Calculated properties

According to PET-OMat-S (machine-learned potential), a neutral Ba interstitial in Ba2Au (space group I4/mmm) (27-atom cell, Ba-rich) has a ΔEf of 2.39 eV. According to MS0, a neutral Ca-on-Pd antisite in Pd3Ca2Si (space group R-3m) (vs. pure elements, 24 atoms/cell) (remark: doubtful: it includes the strain energy of another functional's geometry) has a ΔEf of 2.94 eV.